Computed values

ordered Sn0.125Si0.375Ge0.5 (space group P3m1, #156), F_i⁰ center, supercell size: 32 atoms, reference: pure elements by DFT (PBEsol) => formation energy -2.65 eV
Sb2SeTe2, V_Sb⁰ center (next to 3 Se and 3 Te) in a sheet, supercell size: 35 atoms, reference: pure elements by MACE-MPA-0 (machine-learned potential) => formation energy 1.01 eV
AuAg9In2 (space group P4/mmm, #123), V_In⁰ center, supercell size: 24 atoms, reference: pure elements by DFT (PBEsol) (remark: doubtful) => formation energy 1.08 eV
ordered Si0.5Ge0.5 (space group P63mc, #186), V_Ge⁰ center (site 2 of 2), in the silicon-rich limit, using a cell of 32 atoms by DFT (PBEsol) => formation energy 2.39 eV
Sn2CGe (space group R3m), neutral Sn vacancy (3-fold site), 28-atom cell, from the pure elements by DFT (r2SCAN) (remark: doubtful: it includes the strain energy of another functional's geometry) => formation energy 2.61 eV
Ga3AsSb2 (space group Imm2, #44), As_Ga⁰ center (next to 2 As and 2 Sb), supercell size: 30 atoms, reference: pure elements by DFT (PBEsol) => formation energy 1.46 eV
Zr3Ge3N8 (space group R3, #146), V_N⁰ center (next to 1 Ge and 2 Zr), supercell size: 28 atoms, reference: pure elements by DFT (PBE) => formation energy 2.17 eV
InGa3Se4 (space group P21/m), neutral In vacancy, 32-atom cell, from the pure elements by r²SCAN+D3(BJ)-ATM (remark: doubtful: it includes the strain energy of another functional's geometry) => formation energy 2.60 eV